Calculated properties

## H2O2Sr [#62], free holes
HSE06 + SOC results
peak τ-scaled power factor σS²/τ at 300 K: 11 ×10¹⁰ W/(m K² s)
peak τ-scaled power factor σS²/τ at 600 K: 20 ×10¹⁰ W/(m K² s)
peak τ-scaled power factor σS²/τ at 900 K: 23 ×10¹⁰ W/(m K² s)

## hexagonal MoTe2
r2SCAN + SOC results
remark: The undoped crystal's own electrons and holes change the coefficient by 10 μV/K or more up to 10¹⁹ per cm³ at 900 K, and the second set's often at heavier doping and lower temperature too. Those values, of which some even have their sign reversed, hang on the gap, and on giving electrons and holes the same relaxation time. r2SCAN usually makes a gap too narrow. HSE06 gives these bands a gap of 1.15 eV
intrinsic Seebeck coefficient at 600 K: -296 μV/K
intrinsic Seebeck coefficient at 900 K: -190 μV/K